DFT results

F in an interstitial position in ZnGaInO₄ [P2/m, #10] (Ga and Zn ordered in rows, charge 0, spin 1/2, about Cs symmetry, nucleus: F with 2 Zn at 1.93 Å and 1 Ga at 2.03 Å, part of the defect, 2.31 Å from the atom with the most spin) was studied in PBEsol on HSE06 geometries (remark: in a test radical the isotropic part was over 25% off the all-electron value), where its ¹⁹F isotropic hfc constant equals 73.5 MHz and its axial component b of the fluorine-19 hyperfine interaction (A∥ = a_iso + 2b) equals 70.5 MHz.
the gas-phase dissociative electron attachment e⁻ + Ir(CO)(CNMe) → Ir(CO) + CNMe⁻ (as loosely held pieces) (CNMe: methyl isocyanide) was studied in ωB97M-V//ωB97X-D3(BJ) (remark: not checked against measurements), where its thermodynamic energy threshold E_thr at 0 K equals 2.50 eV.
Within r2SCAN+rVV10, CF₃COOH on an otherwise clean Ru(0001) surface (adsorbed without dissociation, 0.99/nm²) is found to have an adsorbate net charge from Bader analysis of -0.82 e and a Δφ upon adsorption of 0.12 eV.
A Zr substitutional on In in zinc blende InAs (net charge +1 e) was studied in r2SCAN meta-GGA (remark: the host's gap nearly or wholly closes in this functional), where its spring constant along the Zr–As axis for each of the 4 nearest As atoms equals 6.9 eV/Å².
Within HISS, oxygen vacancy in 3:1:2 amorphous In-Ga-Zn oxide (In:Ga:Zn cation ratio) (remark: a learned potential made the glass; not checked against measurements; leaves out sites that trap nothing; some of its traps are shallow in r2SCAN, and may ionise in a larger cell) is found to have a standard deviation among sites of the thermodynamic charge transition level (+2/0) of 0.33 eV, a transition energy E(+2/0), standard deviation over sites, after any downhill jump in each charge state of 0.38 eV and a std. dev. over sites of the (+2/0) charge-state transition level, both charges at a fixed site of 0.38 eV.
polar orthorhombic (Pca21) ZrO2 with Ba on 3.12% of the cation sites and compensating vacancies on 1.56% of the O sites ((111) film at +1% biaxial strain, one quasi-random Zr31BaO63 cell, uniform polarization reversal with oxygen crossing the cation planes, through Pbcm) was studied in r2SCAN meta-GGA (remark: the same calculation in r2SCAN+rVV10 missed its lab check; real films switch at far lower fields), where its intrinsic switching field from the maximum slope of the energy path, forward equals 16.0 MV/cm and its intrinsic coercive field for backward switching, from the steepest slope of the energy path equals 14.6 MV/cm.
The 84 O atoms in amorphous phase of In-Ga-Zn-O with 1:1:4 cation stoichiometry (quenched, defect-free, sample ID 4) was studied in r2SCAN meta-GGA (remark: such values missed their lab check; a learned potential made the glass), where its average magnitude of the ¹⁷O quadrupole coupling constant C_Q over all O atoms equals 3.07 MHz, its average magnitude of C_Q(¹⁷O) for the 23 O atoms bonded to 3 metals equals 4.62 MHz and its average magnitude of C_Q(¹⁷O) for the 61 O atoms bonded to 4 metals equals 2.49 MHz.
a free pair of neutral sodium and aluminum atoms (lowest-energy electronic solution found, classical scattering integral over the repulsive part of the pair potential, energy as E_CM) was studied in scalar-relativistic MP2 (remark: not checked against measurements), where its momentum transfer cross-section σ_mt at a collision energy of 100 eV equals 2.31 Å², its momentum transfer cross-section σ_mt at a collision energy of 300 eV equals 1.31 Å², its momentum transfer cross-section σ_mt at a collision energy of 1000 eV equals 0.529 Å² and its momentum transfer cross-section σ_mt at a collision energy of 3000 eV equals 0.210 Å².
Within r2SCAN-D4//ωB97X-D3(BJ), the gas-phase ion-pair formation e⁻ + RuCpMe(CO) → RuCp(CO)⁺ + CH3⁻ + e⁻ (remark: not checked against measurements) is found to have a thermodynamic energy threshold E_thr at 0 K of 9.11 eV.
orthorhombic Cu2GeSe3 [Imm2] (r2SCAN structure, axes a < c < b) was studied in r2SCAN+SOC (remark: it has a gap, or nearly one, in some functional, so may be no metal), where its resistivity–mean free path product for transport along a, constant-λ approximation equals 73.6 ×10⁻¹⁶ Ω m², its ρ₀λ product along b (constant mean free path approximation) equals 279 ×10⁻¹⁶ Ω m², its product of bulk resistivity and electron mean free path for current along c, with constant mean free path equals 152 ×10⁻¹⁶ Ω m² and its resistivity scaling figure of merit ρλ (constant-λ approximation, from orientation-averaged σ) equals 126 ×10⁻¹⁶ Ω m².
The reaction O-H* + Ru(dmpd)2 → O-Ru(dmpd)* + Hdmpd (Ru(dmpd)2 = bis(2,4-dimethylpentadienyl)ruthenium) on methylated amorphous SiO2 (a model of SiOCH), with 2.8 Si-CH3 and 1.4 OH per nm² (1.45 nm² cell, gas at 10 Pa) was studied in transition-state theory on r2SCAN+rVV10 (remark: not checked against measurements; one patch of a glass that a learned potential made; the slab may have a lower form), where its E_a for desorption of the gaseous product (Arrhenius, 250 °C) equals 1.52 eV, its log10 A (s⁻¹) for desorption of the gaseous product at 250 °C equals 19.9 and its lg(k_des/s⁻¹) for gaseous product desorption, T = 250 °C equals 5.2.
Within transition-state theory on ωB97M-V//r2SCAN+rVV10, the reaction N-H* + HfCl4 → N-HfCl3* + HCl on amorphous Si₃N₄ with F and NH surface densities of 4.3 and 4.3 nm⁻², respectively (1.16 nm² surface unit cell, gas-phase pressure of 10 Pa) (remark: r2SCAN+rVV10 missed its lab check on sticking probabilities; its edge-sharing tetrahedra may be unusually reactive; one patch of a glass that a learned potential made; the slab has a lower form; with estimated vibrations) is found to have an Arrhenius activation energy at 250 °C, relative to the adsorbed state of 1.22 eV, a log10 of the rate constant from the adsorbed state in s⁻¹ at 250 °C of 1.4, a log10 k_r (reverse reaction, k_r in s⁻¹) at 250 °C of 9.5 and a decadic logarithm of the reaction probability per incident molecule at 250 °C of -6.2.
Within r2SCAN meta-GGA, a Ga atom (bonded to 4 O; 3.99 Å from the defect) at interstitial H (charge -1; as a hydroxyl; nearest metals Ga at 2.4 Å, Ga at 2.4 Å, Ga at 2.5 Å, Ga at 2.8 Å and Ga at 3.2 Å) in am-Ga₂O₃ (remark: such values missed their lab check; a learned potential made the glass; metals trap two of the electrons, and in HSE06 such forms are almost never as stable as charge +1; includes a lasting rearrangement of the glass; the sign means little, as η is near 1) is found to have a ⁷¹Ga QCC (C_Q) of -18.1 MHz and an electric-field-gradient (EFG) asymmetry η of 0.93.
the gas-phase reaction Co(OAc)2 → Co(OAc) + OAc was studied in PBE0-D3(BJ) (remark: not checked against measurements), where its BDE_298 equals 463.1 kJ/mol and its reaction entropy at 298 K and 1 bar equals 179 J/(mol K).
Randomly placed Al atoms on Pd sites in Pd2Al3 [P-3m1] (6.0 per 100 lattice sites, or 15% of the Pd sites, atoms at rest, averaged over directions) was studied in r2SCAN + Kubo-Greenwood on PBEsol geometries (remark: not checked against measurements), where its ρ_res equals 48.4 μΩ-cm and its residual electrical resistivity normalized by defect concentration equals 8.1 μΩ cm per % of sites.
gaseous SrBr (name: strontium monobromide) was studied in binary-encounter-Bethe (BEB) theory on Hartree-Fock orbitals with an ωB97M-V threshold (remark: not checked against measurements), where its σ_ion (total, electron impact, 8 eV) equals 1.82 Å², its σ_ion (total, electron impact, 10 eV) equals 2.83 Å², its σ_ion (total, electron impact, 12 eV) equals 4.37 Å², its σ_ion (total, electron impact, 15 eV) equals 6.36 Å², its σ_ion (total, electron impact, 20 eV) equals 8.39 Å² and its σ_ion (total, electron impact, 30 eV) equals 9.97 Å².